Computed values

compound & system & theory & remark & standard deviation over sites of the formation energy (charge 0) [eV] \\
\hline
O interstitial in an amorphous In-Zn mixed oxide (In:Zn = 1:1 by moles of metal) & Fermi level at the conduction band minimum, against ½O2 & DFT-r2SCAN & a learned potential made the glass; not checked against measurements, and a related check on crystals missed & 0.14 \\